triclinic ZrGeSi2N4O2 (P1, no. 1) was studied in mBJ, where its hole effective mass (harmonic mean over directions) equals 1.880 m0.
the (010) monoclinic HfTiO4 surface (P21/m, no. 11) (3.6 Å slab) was studied in DFT (PBE), where its ⟨d_NN⟩ equals 1.875 Å, its distance between the top and bottom atomic planes of the slab equals 2.587 Å and its min. internuclear distance equals 1.807 Å.
Measurements on bulk HfO2 (monoclinic, P21/c) find a band gap of 5.8 eV. the (001) monoclinic HfO2 surface (P21/c, no. 14) (7.8 Å slab) was studied in HSEsol (remark: doubtful: the cells may differ in a second way, such as a distortion that only some of them made, so their differences needn't come from the stated change), where its calculated E_gap equals 5.8 eV.
Within DFT (PBE), a neutral In-site vacancy in cubic In4SbP3 (P-43m, no. 215) (32 atoms per supercell) (remark: doubtful) is found to have a cell spin magnetic moment of 0.470 μB and a maximum spin magnetic moment on a single atom of 0.059 μB.